Q: What does DFT-PBEsol give for TiVRu2Si4 (P4/mmm) (on the lattice of TiVNi2Si4) (remark: without LO-TO splitting)?
A: The top zone-centre optical mode is 451 cm-1.

Q: What does DFT-PBEsol give for InBiS (P2₁/m, no. 11)?
A: The lowest ω_opt(Γ) (< 0 if imaginary) is 32.09 cm-1.

Task: estimate the PET-OMat-S (machine-learned potential) result for Zr₃In₂Al (P4/mmm, no. 123).
Answer: lowest ω_opt(Γ) (< 0 if imaginary) 72.42 cm-1

Task: estimate the DD-PBE0 result for thortveitite-type In₂Si₂O₇.
Answer: computed minimum direct band gap 6.194 eV